## clean TiN (100) facet, reaction Cu(dmap)2 → Cu(dmap)* + dmap* (Cu(dmap)2 = bis(1-dimethylamino-2-propoxo)copper), 1.78 nm² cell
r²SCAN+rVV10 results
remark: a structure isn't fully relaxed
Cu-O distance at the transition state (a bond that the reaction breaks): 3.34 Å
Cu-N distance at the transition state (a bond that the reaction breaks): 4.81 Å
lower bound on the transition state's imaginary frequency: 65 cm-1
zero-point correction to the transition-state energy (relative to the separated reactants): 0.00 eV

## bare Cu(111), reaction [C7H8N]* + Ru(EtCp)2 → EtCp* + [C7H8N]Ru(EtCp) (Ru(EtCp)2 = bis(ethylcyclopentadienyl)ruthenium) at a full inhibitor layer of p-toluidine (bound by toluidine → C7H8N* + ½ H2; 4.0 per nm²), 1.48 nm² cell, gas at 10 Pa
transition-state theory on rev-vdW-DF2//r²SCAN+rVV10 results
remark: not checked against measurements; a higher saddle may lie on the way; a surface atom is drawn up, over an unknown barrier; an inhibitor lifts off the surface, over an unknown barrier; from a constrained structure, not a true saddle; the products lie above the transition state; with estimated vibrations
log10 of the net rate per site in s⁻¹, ignoring competing reactions (150 °C): -43.7
log10 of the net rate per site in s⁻¹, ignoring competing reactions (250 °C): -34.8
log10 of the net rate per site in s⁻¹, ignoring competing reactions (350 °C): -28.9

## OH-covered m-HfO2(-111) (terminal hydroxyls: 2.3 nm⁻², bridging hydroxyls: 2.3 nm⁻²), bis(ethylcyclopentadienyl)ruthenium adsorbed on a full inhibitor layer of (dimethylamino)trimethylsilane (bound by SiMe3(NMe2) + H* → SiC3H9* + C2H7N; 3.1 per nm²), 1.31 nm² cell
ωB97M-V//r²SCAN+rVV10 results
remark: not checked against measurements; crowded by its periodic images
molecular adsorption energy (negative if bound): -0.77 eV

## pristine W(110), reaction HfCp(NMe2)3 → C11H22HfN3* + H* (by C-H scission; HfCp(NMe2)3 = (cyclopentadienyl)tris(dimethylamido)hafnium) at a full inhibitor layer of benzenethiol (bound by PhSH → C6H5S* + ½ H2; 2.0 per nm²), less one molecule per cell,, 1.48 nm² cell, gas at 10 Pa
transition-state theory on optB88-vdW//r²SCAN+rVV10 results
remark: not checked against measurements; with estimated vibrations
log10 of the net rate per site in s⁻¹, ignoring competing reactions (150 °C): 4.1
log10 of the net rate per site in s⁻¹, ignoring competing reactions (250 °C): 4.1
log10 of the net rate per site in s⁻¹, ignoring competing reactions (350 °C): 4.0

## pristine Ru(0001), reaction HfCp2Me2 → C12H15Hf* + H* (by C-H scission; HfCp2Me2 = bis(cyclopentadienyl)dimethylhafnium) at a full inhibitor layer of bis(dimethylamino)dimethylsilane (bound by SiMe2(NMe2)2 → SiC6H17N2* + ½ H2; 1.9 per nm²), less one molecule per cell,, 1.57 nm² cell
r²SCAN+rVV10 results
reacting C-H distance at the transition state: 1.45 Å
reacting H-Ru distance at the transition state: 1.69 Å
reacting C-Ru distance at the transition state: 2.10 Å

## non-crystalline SiO2 (OH coverage 4.1 nm⁻²) carrying the adduct of O-H* + Ru(cymene)(chd) → O-Ru(cymene)(chd·H)*, reaction Ru(cymene)(chd·H)* + H2 → Ru(chd·H)(H2)* + cymene (with further changes of bonds), 1.45 nm² cell, gas at 10 Pa
transition-state theory on optB88-vdW//r²SCAN+rVV10 results
remark: not checked against measurements; a lower path may exist; one patch of a glass that a learned potential made; other bonds change too; the precursor's own reaction is doubtful; the saddle covers only part of the step; the slab has a lower form; with estimated vibrations
log10 of the reverse rate constant in s⁻¹ (250 °C): 8.0

## a-Si3N4 with an areal density of 4.3 per nm² for NH2 and 4.3 per nm² for NH, H2O adsorbed on a full inhibitor layer of 1,2,4-triazole (bound by triazole + NH2* → C2H2N3* + NH3; 3.4 per nm²), 1.16 nm² cell
transition-state theory on optB88-vdW//r²SCAN+rVV10 results
remark: r2SCAN+rVV10 missed its lab check on layers' densities and losses; one patch of a glass that a learned potential made; the slab has a lower form
Arrhenius activation energy of molecular desorption (250 °C): 0.65 eV
log10 of the rate constant of molecular desorption in s⁻¹ (150 °C): 8.8
log10 of the rate constant of molecular desorption in s⁻¹ (250 °C): 10.3
log10 of the rate constant of molecular desorption in s⁻¹ (350 °C): 11.3
log10 of the rate constant of molecular desorption in s⁻¹ (450 °C): 12.0

## Si(100)-(2×1), with one H on each dimer atom, carrying the product of Si-H* + Ru(cymene)(chd) → Si-Ru(cymene)(chd·H)*, H2 adsorbed, 1.18 nm² cell, gas at 10 Pa
transition-state theory on optB88-vdW//r²SCAN+rVV10 results
remark: not checked against measurements; the precursor's own reaction is doubtful
log10 of the equilibrium fractional coverage by the intact molecule, ignoring reactions (250 °C): -6.5

## wurtzite CoO(0001) with 5.7 bridging OH per nm² (a model of cobalt's native oxide), carrying the product of MoOF4 → MoOF3* + F*, H2 adsorbed, 1.40 nm² cell
rev-vdW-DF2//r²SCAN+rVV10 results
remark: not checked against measurements; the precursor's own reaction is doubtful; this method nearly closes the oxide's gap
molecular adsorption energy (negative if bound): -0.09 eV